1. Ru(CH2CHCHCH2)(CO)3 adsorbed on Ru(0001) precovered with 10.1 H per nm², 1.59 nm² cell: rev-vdW-DF2 (remark: a ligand is bound by another atom than usual; the search may have missed a lower arrangement of the layer) shortest bond from adsorbate Ru to surface Ru 2.61 Å, shortest bond from adsorbate C to surface Ru 1.91 Å, longest Ru-C bond length within the adsorbate 2.28 Å, longest C-C bond length within the adsorbate 1.45 Å, longest C-O bond length within the adsorbate 1.26 Å, Ru-O bond length within the adsorbate 2.14 Å